Simulation summary

formula & space group & functional & remark & result \\
\hline
Zn3RhZr2 & R-3m, No. 166 & DFT-r2SCAN & - & elastic tensor component C11 199 GPa; elastic tensor component C12 106 GPa; elastic tensor component C13 95.6 GPa; elastic tensor component C33 221 GPa; elastic tensor component C44 78.7 GPa; elastic tensor component C14 9.2 GPa \\
ZnICl & Cmmm, No. 65 & r2SCAN+rVV10 & - & mean atomic volume 31 Å³/atom \\
Bi2Au3KCs2 & R-3m, No. 166 & r2SCAN+rVV10 & - & electron effective mass m* 0.45 mₑ \\
Sn3AsSe2 & I4/mmm & r2SCAN+rVV10 & - & occupied As 4p band centre relative to E_F -3.07 eV; Se 4p orbital occupancy per atom 4.5; occupied Se 4p band centre relative to E_F -3.48 eV \\
Cr2Al3Y3O12 & Ia-3d, No. 230 & r2SCAN+U & - & Y 4d orbital occupancy per atom 1.1; yttrium 4d band centre (filled states only, valence band top at zero) -3.77 eV; Al 3p orbital occupancy per atom 0.7; aluminum 3p band centre (filled states only, valence band top at zero) -4.31 eV; Cr 3d orbital occupancy per atom 4.1; chromium 3d band centre (filled states only, valence band top at zero) -2.06 eV \\
InY3O & Pm-3m, No. 221 & DFT-r2SCAN & - & elastic tensor component C11 151 GPa; elastic tensor component C12 55.1 GPa; elastic tensor component C44 52.7 GPa \\
Ag4Mg3Ca & P4/mmm, No. 123 & DFT-r2SCAN & - & real permittivity ε′ at 633 nm -20; imaginary dielectric function ε_2(633 nm) 8.8 \\
Al2ZnMg & Pnma, No. 62 & DFT-r2SCAN & - & d_NN(Zn–Al) 2.58 Å; d_NN(Mg–Zn) 2.67 Å \\
RuMn3Nb4 & Pmmm, No. 47 & DFT-r2SCAN & metallic, and in good metals electrons carry most of the heat & ratio of bulk to shear moduli (K/G) 2.31; longitudinal elastic wave velocity (v_l) 6.43 km/s; transverse sound velocity 3.37 km/s; mean sound speed 3.77 km/s; θ_Debye 459 K; minimum lattice thermal conductivity κ_min 1.2 W m-1 K-1 \\
Al3MnSr & Pm-3m, No. 221 & DFT-r2SCAN & With all its spins parallel, the crystal lies 146 meV per spin above this order in r2SCAN, which is far less than in the model. So its spins don't follow the model, and none of these values can be relied on & AFM ordering temperature (T_N) 980 K; mean-field ordering temperature 1320 K; Curie-Weiss temperature θ_CW -1060 K; magnon bandwidth W 546 meV; speed of the fastest magnons 220 km/s \\
Ga2Rh2Sr & P4/nmm, No. 129 & DFT-r2SCAN & - & real permittivity ε′ at 633 nm -7.4; imaginary dielectric function ε_2(633 nm) 18 \\
CdCs2Cl3F & Immm, No. 71 & r2SCAN+rVV10 & - & valence-band separation E_v1 − E_v2 0.09 eV \\
CdNa2Ge2S6 & Cc, No. 9 & DFT-r2SCAN & - & valence-band separation E_v1 − E_v2 0.01 eV \\
Zr6Pd7Al16 & Fm-3m & DFT-r2SCAN & - & 4d-projected local density of states at the Fermi level per eV per zirconium atom 0.59; 4d-projected local density of states at the Fermi level per eV per palladium atom 0.080; 3p-projected local density of states at the Fermi level per eV per aluminum atom 0.15 \\
PtCoZr4 & P4/mcc, No. 124 & DFT-r2SCAN & - & net magnetic moment μ 0.0 μ_B/atom \\
ZrNiAl-type AlPdGd & - & DFT-r2SCAN & - & shear modulus 35.2 GPa; E-modulus 94.2 GPa; Poisson's coefficient ν 0.34; density 7.97 g/cm³; hydrostatic bulk modulus 96.4 GPa; universal anisotropic index 0.45 \\